Calculated properties

PdNi (space group P-3m1) (-1% biaxial strain in the (0001) plane) was studied in revPBE, where its DOS near EF (about ±0.2 eV) equals 1.884 states/eV per atom, its ⟨vF⟩ equals 2.193 10⁵ m/s, its spin polarization near the Fermi level equals -73.30 % and its maximum spin magnetic moment on a single atom equals 0.840 μB.
Al₂NI (space group P6̄m2, no. 187) was studied in rVV10, where its DOS near EF (about ±0.2 eV) equals 0.182 states/eV per atom.
scandium indium oxide (ScInO₃) (space group R3c, no. 161) was studied in rSCAN, where its E_form equals -2.85 eV atom⁻¹.
Within DFT-r2SCAN, intermetallic Zr₄AgCu (space group C2/m, no. 12) is found to have a DOS near EF (about ±0.2 eV) of 0.608 states/eV per atom.
tantalum tungsten nitride (TaW₇N₈) (space group Fmm2, no. 42) was studied in PET-OMat-S (machine-learned potential), where its incompressibility equals 359 GPa.
intermetallic RuNiAl₂ (space group P4/mmm, no. 123) (under biaxial strain of -1% in the (110) plane) was studied in PET-MAD-S 1.6 (machine-learned potential), where its cell volume per atom equals 12.4 Å^3/atom.
cubic aluminum nitride (space group F4̄3m, no. 216) was studied in DFT-PBEsol (remark: doubtful: it includes the strain energy of another functional's geometry), where its ΔE relative to the WZ phase equals 22.36 meV/atom.
Within vdW-DF, zirconium palladium sulfide (ZrPdS₄) (space group P2/m, no. 10) (remark: without LO-TO splitting) is found to have a maximum zone-center phonon frequency (no LO-TO splitting) of 318 cm⁻¹.
A 2D sheet of VSeTe was studied in PET-OMat-S (machine-learned potential), where its E_form equals -0.55 eV atom⁻¹.
GeSnSTe (space group P4/mmm, no. 123) (at a pressure of 2 GPa) was studied in vdW-DF-C09, where its cell volume per atom equals 25.4 Å^3/atom.
intermetallic TaW₂Mo (space group P2/m, no. 10) (under biaxial strain of +0.75% in the (001) plane) was studied in DFT-PBE, where its DOS near EF (about ±0.2 eV) equals 0.385 states/eV per atom and its ⟨vF⟩ equals 7.492 10⁵ m/s.
CaI₂ (calcium iodide) (space group Pnnm, no. 58) (ε_[010] = +1.6%, uniaxial) was studied in DFT-PBEsol, where its strain energy per atom equals 0.509 meV/atom and its axial stress under uniaxial loading (tensile positive) equals 0.258 GPa.
barium mercury lead selenide (BaHgPbSe₃) (space group P6̄, no. 174) was studied in DFT-PBE, where its crystallographic density Dx equals 5.048 g/cc, its ⟨dNN⟩ equals 2.945 Å, its lattice constant a equals 7.623 Å, its unit-cell edge length c equals 5.112 Å and its mean distance d_avg of the 6 nearest atoms from the Ba site equals 3.303 Å.
Within PBE+U, calcium tungsten vanadium oxide (Ca₂WVO₆) (space group P2₁/c, no. 14) is found to have a lattice constant a of 5.488 Å, a unit-cell parameter b of 5.688 Å, a unit-cell edge length c of 9.560 Å and a conventional unit-cell parameter β of 124.7 deg.
Within PET-OMat-S (machine-learned potential), a sheet of InSe (remark: without LO-TO splitting) is found to have a maximum zone-center phonon frequency (no LO-TO splitting) of 214 cm⁻¹.
iron cobalt boride (FeCoB₂) (space group Imma, no. 74) was studied in PET-OMat-S (machine-learned potential), where its incompressibility equals 272 GPa.